{"formula": "theta-Al2O3", "sg": "C2/m, no. 12", "case": "N-on-O substitution complexed with an interstitial H atom (N_O–H_i), charge -1, spin 1/2, on the O site with 3 Al at a mean 1.83 Å, about Cs symmetry, nucleus: O with 3 Al at 1.78 Å, 2.93 Å from the atom with the most spin", "xc": "r2SCAN on HSE06 geometries", "remark": "this charge is never the stable one", "eQV_zz/h at the ¹⁷O nucleus [MHz]": 2.85, "integrated spin magnetization in the atom's Voronoi volume [electrons]": 0.069}
{"formula": "a-InGaO (In:Ga = 3:1)", "case": "O atom (bonded to 4 In; to 3 In without the defect; 3.63 Å from the defect) at interstitial H (charge -1; as H on metal; nearest metals Ga at 1.6 Å, In at 2.4 Å, In at 3.1 Å, In at 3.3 Å and Ga at 3.6 Å)", "xc": "DFT-r2SCAN", "remark": "not checked against measurements; a learned potential made the glass; usually not the lowest form at this charge; includes a lasting rearrangement of the glass; without the cell's charged background, about 0.2 eV higher per unit of positive charge; with the core hole its sign may differ", "initial-state oxygen 1s core-electron binding energy minus its mean value in the film without defects [eV]": 0.29, "O 1s BE shift (initial state only, same atom, defective minus pristine) [eV]": 0.28}